Calculated properties

Within transition-state theory on rev-vdW-DF2//r²SCAN+rVV10, HfCl4 adsorbed on a full inhibitor layer of benzenethiol (bound by PhSH → C6H5S* + ½ H2; 2.0 per nm²), less one molecule per cell, on bare W(110) surface (surface cell area 1.48 nm²) (remark: not checked against measurements; with estimated vibrations) is found to have a molecular desorption activation energy from the local Arrhenius slope at 250 °C of 2.78 eV, a log10 of the first-order rate constant for molecular desorption in s⁻¹ at 150 °C of -14.9, a log10 of the first-order rate constant for molecular desorption in s⁻¹ at 250 °C of -8.5 and a log10 of the first-order rate constant for molecular desorption in s⁻¹ at 350 °C of -4.2.
MoCl5 adsorbed on a full inhibitor layer of phenylphosphonic acid (bound by PhPO3H2 → PC6H6O3* + ½ H2; 4.5 per nm²), less one molecule per cell, on pristine TiN(100) (10 Pa gas pressure, 1.78 nm² cell) was studied in transition-state theory on r²SCAN+rVV10 (remark: not checked against measurements; each molecule is taken to wait as the bound ion; the adsorbed precursor is ionized, so this holds only at about one per cell; with estimated vibrations), where its log₁₀ of the equilibrium fractional surface coverage of the undissociated molecule at 400 °C, reactions excluded equals 0.0.
Tricarbonyl(trimethylenemethane)ruthenium adsorbed on a full inhibitor layer of acetone (bound by acetone → C3H5O* + ½ H2; 4.4 per nm²), less one molecule per cell, on bare Ru(0001) surface (surface cell area 1.57 nm²) was studied in r²SCAN+rVV10 (remark: not checked against measurements; it binds more strongly between the inhibitors), where its E_ads of the molecule (negative = bound) equals -0.68 eV.
The reaction N-H* + MoOCl4 → N-MoOCl3* + HCl on NH2-covered SiO2(101) in the α-cristobalite phase with an areal density of 4.9 NH2/nm² (10 Pa gas pressure, 1.63 nm² cell) was studied in transition-state theory on optB88-vdW//r²SCAN+rVV10 (remark: not checked against measurements; the adsorbed by-product has given its proton to another atom; the slab has a lower form; the surface is metastable, as it has a lower form), where its −k_B d ln k_des/d(1/T) of the gaseous product at 250 °C equals 0.83 eV and its log10 k_des (k_des in s⁻¹) for the gaseous product at 250 °C equals 8.5.